PBEsol run on Hf3Co6B3SiGe2 [Fmm2, #42] (remark: doubtful: it relaxed to a cell whose proportions differ from the given one's by over 8%) finished: E_f = -0.65 eV/atom